monolayer of SnS-type PbSnSe2 whose upper sublayer holds Sn and Se and whose lower sublayer holds Pb and Se, nonpolar reference, at the polar phase's lattice
functional: r2SCAN
remark: not checked against measurements
energy relative to the polar form: 39.90 meV per 4-atom cell

amorphous In-Ga-Zn oxide (In:Ga:Zn = 5:1:6), O atom (bonded to 1 In and 2 Zn at 1.94 to 2.12 Å), defect-free, quenched sample 7
functional: r2SCAN with semicore states
remark: such values missed their lab check; a learned potential made the glass; the sign means little, as η is near 1
quadrupole coupling C_Q of ¹⁷O: 3.67 MHz